DFT results

compound; space group; method; remark; result
ScYCs₂Se₄; P3̄m1, no. 164; HSE06; -; bulk modulus 39 GPa
RuPrSi; P4/nmm, no. 129; r²SCAN-L; 4f levels left out; calculated band gap 0.00 eV
SnMgCu₄; C2/m, no. 12; BEEF-vdW; -; calculated band gap 0.00 eV
Ni₇Ge; P6̄m2, no. 187; HISS; doubtful; volume 11.8 Å³ per atom